Calculated properties

monoclinic C₃IN (P2₁/m, no. 11), at 3 GPa | HSE06+D3 | volume: 18.1 Å³/atom